First-principles data

r2SCAN+rVV10 gives the reaction MoO2Cl2 → MoO2Cl* + Cl* at a full inhibitor layer of (dimethylamino)trimethylsilane (bound by SiMe3(NMe2) → SiC5H14N* + ½ H2; 2.0 per nm²) on bare Rh(111) surface (0.99 nm² supercell) (remark: r2SCAN+rVV10's magnetism here may be an artefact) a partial charge of the reacting Rh atom at the transition state from Bader analysis of 0.01 e, a partial charge of the reacting Mo atom at the transition state from Bader analysis of 2.18 e and a partial charge of the reacting Cl atom at the transition state from Bader analysis of -0.56 e.